DFT results

## HgPbCd₂STe₃ [Pm]
HSE06 results
formation energy: -0.4 eV per atom

## BaPdAlGa [R3m]
HSE06 results
formation energy: -0.6 eV per atom